Calculated properties

Crystal	Theory	Remark	Result
amorphous Sb0.6Te0.29S0.11	r²SCAN with HSE06's shift	a learned potential made the glass; this method failed a lab check: Tauc gap, between like materials	calculated Tauc gap 0.489 eV
amorphous Ge25Sb14Ga6Se55	DFT (r2SCAN)	a learned potential made the glass	zero-frequency dielectric constant 21.7
amorphous Nb35Ti7Te58 oxide	r²SCAN with HSE06's shift	a learned potential made the glass	calculated Tauc gap 3.59 eV; n (λ = 633 nm) 2.217
amorphous In0.65Zn0.25Si0.1Ox	r²SCAN+rVV10	a learned potential made the glass	mass density (ρ) 6.199 g/cc; elastic modulus 106 GPa; average cation coordination 5.15; avg. bond length 2.087 Å; formation energy -1.88 eV per atom
amorphous Zr0.63Al0.22Si0.08Hf0.07Ox	r²SCAN+rVV10	a learned potential made the glass	mass density (ρ) 5.126 g/cc; elastic modulus 136 GPa; average cation coordination 5.94; avg. bond length 2.053 Å; formation energy -3.51 eV per atom
amorphous Ge0.49S0.27Te0.24	r²SCAN+rVV10	a learned potential made the glass	mass density (ρ) 4.596 g/cc; elastic modulus 30.0 GPa; mean number of nearest neighbours 2.98; avg. bond length 2.523 Å; formation energy -0.0544 eV per atom
amorphous Hf0.51La0.23Si0.21Ta0.05Ox	r²SCAN with HSE06's shift	a learned potential made the glass	calculated Tauc gap 5.57 eV; n (λ = 633 nm) 1.935
amorphous silicon boron aluminum oxynitride (Si0.57B0.36Al0.07O1.233N0.368)	r²SCAN with HSE06's shift	a learned potential made the glass	calculated Tauc gap 5.86 eV; n (λ = 633 nm) 1.607
amorphous Se0.72As0.28	r²SCAN with HSE06's shift	a learned potential made the glass; this method failed a lab check: Tauc gap, between like materials	calculated Tauc gap 1.51 eV
amorphous silicon zirconium boron oxynitride (Si0.76Zr0.15B0.09O1.146N0.539)	DFT (r2SCAN)	a learned potential made the glass	zero-frequency dielectric constant 7.17
Si0.12C0.71H0.17 glass (2.137 g/cm3)	r²SCAN+rVV10	a learned potential made the glass	elastic modulus 170 GPa; mean number of nearest neighbours 3.32; avg. bond length 1.609 Å; formation energy 0.372 eV per atom; P 1.3 GPa
amorphous La0.63Zr0.16Hf0.12Ti0.09Ox	r²SCAN+rVV10	a learned potential made the glass	mass density (ρ) 6.308 g/cc; elastic modulus 99.4 GPa; average cation coordination 6.56; avg. bond length 2.346 Å; formation energy -3.72 eV per atom
amorphous Sb0.58S0.37Ge0.05	r²SCAN+rVV10	a learned potential made the glass	mass density (ρ) 4.918 g/cc; elastic modulus 25.5 GPa; mean number of nearest neighbours 2.77; avg. bond length 2.655 Å; formation energy -0.0615 eV per atom
amorphous aluminum silicon lutetium oxynitride (Al0.68Si0.2Lu0.12O0.851N0.5)	DFT (r2SCAN)	a learned potential made the glass	zero-frequency dielectric constant 10.0
amorphous Si67Al33 oxynitride with 39% N	DFT (r2SCAN)	a learned potential made the glass	zero-frequency dielectric constant 7.01
amorphous hafnium silicon aluminum oxynitride (Hf0.69Si0.25Al0.06O1.384N0.39)	r²SCAN with HSE06's shift	a learned potential made the glass	calculated Tauc gap 4.20 eV; n (λ = 633 nm) 2.100
amorphous B0.49N0.3Si0.14O0.07 (density 2.915 g/cm³)	DFT (r2SCAN)	a learned potential made the glass	zero-frequency dielectric constant 11.8
amorphous tin germanium oxide (Ge/(Sn+Ge) = 0.23)	r²SCAN+rVV10	a learned potential made the glass	mass density (ρ) 6.098 g/cc; elastic modulus 112 GPa; average cation coordination 5.63; avg. bond length 2.019 Å; formation energy -1.71 eV per atom
amorphous Sn0.71W0.2Ge0.09Ox	r²SCAN+rVV10	a learned potential made the glass	mass density (ρ) 6.400 g/cc; elastic modulus 103 GPa; average cation coordination 5.64; avg. bond length 2.002 Å; formation energy -1.83 eV per atom
amorphous Si0.68Ca0.16P0.16Ox	r²SCAN with HSE06's shift	a learned potential made the glass	calculated Tauc gap 7.14 eV; n (λ = 633 nm) 1.490
amorphous Al0.42Y0.33Hf0.25Ox	DFT (r2SCAN)	a learned potential made the glass	zero-frequency dielectric constant 14.6
amorphous Si30Te55Se15	r²SCAN with HSE06's shift	a learned potential made the glass	n (λ = 1550 nm) 2.819
amorphous As0.48Se0.35In0.17	r²SCAN+rVV10	a learned potential made the glass	mass density (ρ) 5.098 g/cc; elastic modulus 26.2 GPa; mean number of nearest neighbours 3.16; avg. bond length 2.583 Å; formation energy -0.167 eV per atom
amorphous Si59Al30Zr11 oxide	DFT (r2SCAN)	a learned potential made the glass	zero-frequency dielectric constant 6.09